Simulation summary

dissociative electron attachment to gas-phase (LiH)2 yielding LiH⁻ and LiH by r²SCAN-D4//ωB97X-D3(BJ) (remark: not checked against measurements) => thermochemical threshold energy at 0 K 1.54 eV
gas-phase negative ion formation via e⁻ + SiH(OH) → Si(OH) + H⁻ by r²SCAN-D4//ωB97X-D3(BJ) (remark: not checked against measurements) => thermochemical threshold energy at 0 K 2.33 eV
ZrCl<sub>2</sub>(O<sub>2</sub>CH)⁻ + Cl dissociation channel of electron attachment to an isolated ZrCl<sub>3</sub>(O<sub>2</sub>CH) molecule by r²SCAN-D4//ωB97X-D3(BJ) (remark: not checked against measurements; a ground state's spin is unsure) => thermochemical threshold energy at 0 K 3.69 eV
gas-phase dissociative electron attachment e⁻ + Ag(CNMe) → Ag⁻ + CNMe, CNMe: methyl isocyanide by ωB97M-V//ωB97X-D3(BJ) (remark: not checked against measurements) => thermochemical threshold energy at 0 K -0.84 eV